DFT results

[LAK on r²SCAN geometries] amorphous InGaZnO4 of low density (5.53 g/cm³), O atom (bonded to 1 In, 1 Ga and 2 Zn; 3.19 Å from the defect) at an O vacancy (charge 0; the missing O was bonded to 2 In and 1 Ga; nearest metals Ga at 1.8 Å, In at 1.8 Å, In at 2.7 Å, Ga at 2.9 Å and Zn at 3.3 Å) (remark: such values missed their lab check; a learned potential made the glass): oxygen-17 quadrupolar coupling C_Q = -4.02 MHz